SevenNet-0 (machine-learned potential) gives MgO$_6$SrTi$_2$ (space group No. 107) a ΔE$_f$ of -2.98 eV atom⁻¹.
PBE gives BrInO$_3$Sn (space group No. 47) (+1.6% biaxial strain in the (001) plane) a computed band gap of 0.00 eV.
LDA gives N$_2$SiZn (space group No. 156) (-1% uniaxial strain along [0001]) a computed lowest direct bandgap of 1.117 eV.
PBE+D3 predicts that zinc-blende BP has a hole effective mass m$_h$* harmonically averaged over directions of 0.285 m0.